DFT results

According to r²SCAN+U+rVV10, CsCeCo2Cl8 (space group R-3) has a formation energy of -1.8 eV/atom. According to r²SCAN+rVV10, AlSiTe3 (space group P-31m) has a pressure derivative of the band gap of -70.4 meV/GPa, a theoretical dE_g/d ln V of 1.65 eV, a theoretical volume deformation potential of the minimum direct band gap of 0.44 eV and a bulk modulus of elasticity of 23.4 GPa.